Simulation summary

Al2PAs (P-6m2), (11-20) slab, 10.9 Å thick film | PET-OMAD-S (machine-learned potential) | surface energy 0.83 J/m2
Sc2S3 (C2/c), (010) slab, 16.3 Å thick film | GGA-PBEsol | surface energy 0.54 J/m2
LaAg2Si2 (I4/mmm), (100) slab, 8.5 Å thick film | SCAN+rVV10 | work function 3.90 eV
Co3AgCu3 (R3m) | EAM (force field) (remark: without LO-TO splitting) | highest zone-center phonon 301 cm-1
Ga2Al (P4/mmm) | LDA (VWN) | calculated band gap 0.00 eV
SrIrCuO5 (C2/c) | MACE-MPA-0 (machine-learned potential) | formation energy -1.40 eV/atom
Ba2YAg3Bi4 (P-4m2), neutral silver vacancy defect (VAg) (5-fold site), periodic cell with 30 atoms | GGA-PBEsol | density of states within about 0.4 eV of the Fermi level 0.413 states/eV per atom
In2CuGa (P4/mmm) | HISS | density of states within about 0.4 eV of the Fermi level 0.355 states/eV per atom
SrPtCuAs2 (P4/nmm), (100) slab, 6.5 Å thick film | r2SCAN meta-GGA | work function 4.10 eV
Nb9Te4Se2 (C2/m) | rev-vdW-DF2 | energy of mixing from Nb3Te2 and Nb3Se2 in the I4/mmm structure 4.114 meV/atom
AuSnSbTe3 (P2_1/m), (010) slab, 8.6 Å thick film | WC | electron affinity 4.14 eV
Cd5Zn3Se6Te2 (R3m) | r2SCAN meta-GGA | lattice constant a 4.275 Å | lattice constant c 84.84 Å